[ωB97M-V/C-PCM//B3LYP-D4] the aqueous cleavage of the Hf-O bond of Hf(OH)3-OZr(OH)3 (a cluster model of doped or mixed HfO2) by H3PO4, 3 further explicit waters, etchant at 1 mol/L, an alternative to the lowest path found, a path on which the metal first binds the new group (remark: this method missed its lab check; the metal has fewer neighbors than in many solids, so may react far more easily than its film; the metal may hold too few waters; ωB97M-V's barriers on metals are below measured ones; forms with a further bridge, which can be much lower, were left out): Gibbs free energy of activation ΔG‡ at 25 °C for the greatest climb from the reactants or any previously reached minimum = 131.2 kJ mol⁻¹
[ωB97X-D3(BJ)] gaseous SiMe3(SMe)⁺, doublet, cation of: (methanethiolato)trimethylsilane: centre-to-ligand Si–C distance = 1.851 angstrom, interatomic distance d(Si-S) = 2.282 angstrom, smallest angle between two Si–C bonds at the same Si atom = 115 deg, ∠(C–Si–C)_max = 116 deg, minimum bond angle θ(C–Si–S) = 101 deg, widest C–Si–S angle = 104 deg
[transition-state theory on HSE06-D3(BJ)//r²SCAN+rVV10] a-SiO2 slab with 4.1 surface OH per nm², (cyclopentadienyl)tris(dimethylamido)hafnium adsorbed on a full inhibitor layer of butyltrihydroxysilane (bound by Si(nBu)(OH)3 + H* → SiC4H11O2* + H2O; 2.8 per nm²), less one molecule per cell,, surface cell area 1.45 nm², p = 10 Pa (remark: not checked against measurements; a better pose may have been missed; one patch of a glass that a learned potential made; the slab has a lower form; with estimated vibrations): log10 θeq of the intact molecule at 250 °C, neglecting reactions = -7.8
[DFT (r2SCAN)] amorphous phase of InGaZnO4 (3 K/ps quench), O atom (bonded to 2 Ga and 1 Zn at 1.88 to 1.97 Å), sample 2, generated by quenching, no defect introduced (remark: such values missed their lab check; a learned potential made the glass): NQCC C_Q for ¹⁷O = 4.81 MHz, η (EFG) = 0.60